Computed values

| Formula | Space group | Case | Method | Result |
|---|---|---|---|---|
| ordered Ag2AuTa0.5Nb0.5S4 | P-4m2 | -2% biaxial strain in the (001) plane | hybrid DFT (HSE06) | cell parameter a 8.540 Å; c 5.950 Å; mass per unit volume 5.188 g/cm³; mean nearest-neighbour distance 2.401 Å; minimum distance from S to its nearest neighbors 2.327 Å; longest S–neighbour distance in the first coordination sphere 2.541 Å |
| Ti3Mo3Sb2 | R32 | - | PET-OMat-S (machine-learned potential) | bulk modulus 166 GPa |
| GdCu2In | Fm-3m | - | DFT-PBEsol | computed E_gap 0.0 eV |
| Ag3VS2Te2 | Cmm2 | - | LDA+U | directional harmonic mean hole mass ⟨1/m_h*⟩⁻¹ 0.507 m_e |